Computed values

Q: What does hybrid DFT (HSE06) give for tetragonal Sr2CaAsN (space group P4/mmm, no. 123)?
A: The calculated band gap is 0.9 eV.

Task: estimate the r2SCAN+U result for Y2MgMnO6 (space group P21/c).
Answer: effective density of valence states at 300 K 4.4e+20 per cm³, distance to the next valence band of its spin 0.00 eV and distance to the valence top of the other spin 0.02 eV